{"formula": "Cr2Se3 (dichromium triselenide)", "sg": "P-31c, No. 163", "xc": "r2SCAN", "remark": "may be too low, without LO-TO splitting", "upper limit of the phonon spectrum [1/cm]": 287}
{"formula": "Nb3TeI7", "sg": "P3m1, No. 156", "xc": "r2SCAN+rVV10", "Nb–Te nearest-neighbor distance [Å]": 2.71, "Nb–I nearest-neighbor distance [Å]": 2.75}